Calculated properties

MgIrLi₂ in I4/mmm, No. 139; GGA-PBEsol (remark: doubtful); cell parameter along the c axis: 7.938 Å
YbRuS3 in Pnma; GGA-PBEsol (remark: without LO-TO splitting); highest phonon wavenumber at q = 0 (without LO–TO splitting): 389 cm^-1